First-principles data

Ta3Ru (space group Fm-3m) by r²SCAN → calculated bandgap 0.00 eV
Co2AgAl (space group P3m1), under uniaxial strain of +2% in the [1-100] direction by HSE06 → calculated bandgap 0.00 eV
NiCu (space group Amm2) by PBEsol+DMFT → calculated bandgap 0.00 eV
ordered In0.6Al0.4P0.6As0.4 (space group R3m), at 1.5 GPa by r²SCAN → calculated bandgap 1.25 eV
CuZnBi (space group F-43m), on the lattice of CuSnBi by M06-SX → calculated bandgap 0.00 eV
CdI2-type hafnium(IV) sulfide by r²SCAN+rVV10 → calculated bandgap 1.35 eV; vs experiment: band gap 1.9 eV
BaNiPF (space group P4/nmm), -1.6% biaxial strain in the (001) plane by HISS → calculated bandgap 0.00 eV
ordered Sr0.5Ca1.5Si0.5Ge0.5O4 (space group C2) by PBEsol → calculated bandgap 3.81 eV
RbCdSbBr3Cl3 (space group P1) by OFR2 → calculated bandgap 3.11 eV
MgAg2GeS4 (space group P-42m), on the lattice of MgAg2SnS4 by HSE06 → calculated bandgap 1.67 eV
BeAg2SiS4 (space group I-4) by HSE06 → calculated bandgap 3.39 eV
InGa3Al2P2As4 (space group P1) by r²SCAN+SOC → calculated bandgap 1.42 eV
LiPbNO (space group R3m), using the LiGeNO cell parameters by r²SCANh → calculated bandgap 0.97 eV
ScCuSTe (space group C2/m) by SCAN → calculated bandgap 0.42 eV
GaB2As3 (space group Imm2) by r²SCANh → calculated bandgap 1.20 eV
Cd5HgSe4Te2 (space group P3m1), +4.5% uniaxial strain along [11-20], other dimensions held by M06-2X → calculated bandgap 2.81 eV